According to ωB97M-V/SMD//B3LYP-D4, the intermediate in the aqueous cleavage of the Si-H bond of Si(SiH3)2(OH)-H (a cluster model of silicon) by NH2O⁻ (3 further explicit waters, etchant at 1 mol/L, associative path; at this point: adduct) has a Si-H Wiberg bond order (bond to the leaving group) of 0.88, an IAO atomic charge at the Si centre of 0.74 e and an IAO atomic charge on the departing H atom of -0.18 e.